With DD-r2SCAN, we obtain for a complex of a vacant C site and vanadium on the Si site in 4H-SiC (P6<sub>3</sub>mc) (on the hexagonal C and hexagonal Si sites, net moment 2 μB at charge +1 and 1 μB at charge 0) (remark: the spin is unsure) a (+1/0) charge transition level above the VBM of 1.62 eV and a (+1/0) charge transition level below the CBM of 1.88 eV.
Calculations on an In atom (bonded to 5 O at 2.07 to 2.54 Å) in amorphous In-Ga-Zn-O (In:Ga:Zn = 4:1:1) (quenched structure 6, no defects) with r²SCAN (remark: such values missed their lab check, which had only other elements; a learned potential made the glass) yield a quadrupole coupling constant C_Q of ¹¹⁵In of -173 MHz and an asymmetry parameter of the nuclear quadrupole interaction of 0.85.
With r2SCAN-D4//ωB97X-D3(BJ), we obtain for the gas-phase reaction of Ir(CH<sub>2</sub>CHCH<sub>2</sub>)(CO)<sub>3</sub> with SiH<sub>4</sub> giving the oxidative-addition product IrH(CH<sub>2</sub>CHCH<sub>2</sub>)(SiH<sub>3</sub>)(CO)<sub>3</sub> (remark: the same calculation in ωB97M-V missed its lab check on transition metals' reaction enthalpies) a reaction enthalpy ΔH<sub>r</sub> (298 K) of -32.9 kJ/mol.
With PBEsol ΔSCF on r2SCAN+rVV10 geometries, we obtain for an O atom (in HMnO; bonded to H and Mn; accepting an H bond from O) of the adsorbed product of the step O-Mn(EtCp)* + H2O → O-Mn(OH)* + EtCpH (earlier: Mn(EtCp)2 binds at O-H and loses EtCp as EtCpH) on α-cristobalite SiO<sub>2</sub> (101) with silanol number α<sub>OH</sub> = 4.9 nm⁻² (single silanols) (adsorbate coverage of 0.61 per nm²) (remark: not checked against measurements; the product may have lower forms) an O 1s BE shift from O with 2 bonded H neighbors in H<sub>2</sub>O vapor of -2.22 eV.
With harmonic transition-state theory on r2SCAN+rVV10//rev-vdW-DF2, we obtain for SiHBr* dissociation to SiBr* and H* on Mo/Si-terminated t-MoSi<sub>2</sub>(110) (remark: the same calculation in rev-vdW-DF2 missed its lab check on barriers; only an estimate, as no saddle converged) a log10 k<sub>fwd</sub> (s⁻¹) at 200 °C of 6.7, a log10 k<sub>fwd</sub> (s⁻¹) at 300 °C of 7.8, a log10 k<sub>fwd</sub> (s⁻¹) at 400 °C of 8.6 and a log10 of the reverse rate coefficient in s⁻¹ per surface site at 300 °C, for unit coverages of the reacting species of 8.1.
Calculations on interstitial oxygen close to the interface of o-Hf<sub>0.5</sub>Zr<sub>0.5</sub>O<sub>2</sub>(100) with amorphous Al<sub>2</sub>O<sub>3</sub> (0.6 Å into the orthorhombic Hf0.5Zr0.5O2 from interface 1, bonded to 1 Al + 1 Hf + 1 O + 1 Zr at charge +2, bonded to 1 Al + 1 Hf + 1 Zr at charge -2) with HSE (remark: one site in one model; the defect moves or rebonds away from this site; this method missed its lab check) yield a 0/-2 trap level above the valence band edge of amorphous Al<sub>2</sub>O<sub>3</sub> of 2.15 eV and an E<sub>C</sub> − E<sub>t</sub> (0/-2, a-Al<sub>2</sub>O<sub>3</sub>) of 3.29 eV.
With RPBE//rev-vdW-DF2, we obtain for the dissociation of SiH<sub>3</sub>CH<sub>3</sub>* into SiH<sub>2</sub>CH<sub>3</sub>* and H* on the Si-terminated CoSi<sub>2</sub>(111) surface precovered with 16.1 Si atoms/nm² (A = 1.12 nm²) a reverse activation barrier from the separately adsorbed products of 1.53 eV and an E<sub>TS</sub> relative to the gas-phase reactant of 0.90 eV.
Calculations on a complex of P on the Ge site and B on the Ge site in zinc-blende SiGe (F-43m) (ordered phase of the alloy, net charge 0, Cs point symmetry) with RPBE at r2SCAN's lattice yield a mean bond length d_B–Si from the defect B to its 4 nearest Si atoms (64-atom host supercell, 1×1×1 k-mesh) of 2.092 angstrom and a mean bond length d_P–Si from the defect P to its 4 nearest Si atoms (64-atom host supercell, 1×1×1 k-mesh) of 2.379 angstrom.
With TASK on r2SCAN geometries, we obtain for BP (F-43m) with a substitutional selenium concentration of 1.3×10²¹ cm⁻³ (3.12% of the phosphorus sublattice) (without spin-orbit coupling, periodic arrangement of neutral dopant atoms, undoped bulk r2SCAN cell dimensions) (remark: not checked against measurements) a free-electron-to-donor ratio n/N<sub>D</sub> of 1.
With transition-state theory on r2SCAN+rVV10, we obtain for the reaction NH3(g) + C2H5* → NH2* + C2H6(g) (exchange with a surface group; the molecule's H atom bonds to the surface group's C atom, and the rest of the molecule stays on the surface) at a surface Al atom on otherwise pristine AlN(11-20) surface (H adsorbed on a neighboring N atom, simulation cell of 1.07 nm²) (remark: not checked against measurements) a log10 of the gas-surface reaction rate per available site (s⁻¹) at a reactant partial pressure of 1 Torr and 1100 °C of 4.3, a log10 of the gas-surface reaction rate per available site (s⁻¹) at a reactant partial pressure of 1 Torr and 1350 °C of 4.2, a log10 of the gas-surface reaction rate per available site (s⁻¹) at a reactant partial pressure of 1 Torr and 1600 °C of 4.1, a base-10 logarithm of the forward reaction rate constant (s⁻¹) from the adsorbed complex at 1100 °C of 8.8, a base-10 logarithm of the forward reaction rate constant (s⁻¹) from the adsorbed complex at 1350 °C of 9.5 and a base-10 logarithm of the forward reaction rate constant (s⁻¹) from the adsorbed complex at 1600 °C of 10.0.
Calculations on interstitial H (charge -1) in amorphous In-Ga-Zn oxide (In:Ga:Zn = 2:1:2) with r²SCAN (remark: not checked against measurements; a learned potential made the glass; with the core hole its sign may differ; some sites aren't minima in HSE06; some sites include a lasting rearrangement of the glass; most sites probably have a lower form) yield an O 1s initial-state core-level shift, 1σ across 28 sites, per-site mean over O within 4 Å of the defect, relative to the same atoms without the defect of 0.09 eV.
With ωB97X-D3(BJ), we obtain for the transition state of the gas-phase addition Ta((CH3)3CN)(N(CH3)2)3 + SiH2Cl2 → Ta(SiH2ClNC(CH3)3)(N(CH3)2)3Cl (step 2 of the 2-step path with 2S+1 = 1) a Si–Cl distance (bond broken in the reaction) of 2.25 angstrom, a Mayer bond order of the Si–Cl bond broken in the reaction of 0.73, a r_Ta–Cl (bond formed during the reaction) of 2.60 angstrom, a Ta–Cl Mayer BO (bond made in the reaction) of 0.48, a r_Si–N (bond formed during the reaction) of 1.87 angstrom and a Si–N Mayer BO (bond made in the reaction) of 0.80.
Calculations on the band of the N-H stretch of NH bonded to two Si (one mode per cell) at the reacting site after the step N-H* + Hf(OMe)4 → N-Hf(OMe)3* + MeOH on β-Si3N4(0001) with 6.0 NH2 and 6.0 NH per nm² (1.5 nm² cell) with GGA-PBEsol (remark: such values missed their lab check in r2SCAN+rVV10; the product may have lower forms) yield a wave number (harmonic) of 3390 cm-1.
With r2SCAN+rVV10 on rev-vdW-DF2 geometries, we obtain for an ordered monolayer of the carboxylic acid C12H24O3 (R-COOH → RCOO* + H*, R = 11-hydroxyundecyl, H* on a surface anion) on clean (001) surface of monoclinic HfO<sub>2</sub> (molecular coverage 2.53 nm⁻², 2 per periodic cell) (remark: not checked against measurements; the surface may rebuild to a lower form; includes a rearrangement of the surface) a grafting energy per molecule from the vapour onto the ungrafted surface (favourable when negative) of -3.77 eV.
Calculations on η2-CuAl(001) (Al/Cu-terminated, axes b < c < a) with an AlCl adlayer (A = 1.23 nm²) with r2SCAN+rVV10//rev-vdW-DF2 (remark: not checked against measurements; at best metastable in rev-vdW-DF2) yield an average binding energy per adsorbate at 9.7 per nm², with negative meaning bound of -2.35 eV.
With GGA-PBEsol, we obtain for migration of the complex of substitutional P and a vacancy on Al sites along the Σ3 (112) symmetric tilt grain boundary about [1-10] in CsCl-structured IrAl (remark: not checked against measurements) a migration energy along [1-10] of 2.67 eV, a migration energy along [11-1] of 3.07 eV, a lowest activation energy for migration along the boundary minus that in the bulk of 0.11 eV and a migration barrier in the easiest direction minus the bulk's, plus the segregation energy of -0.62 eV.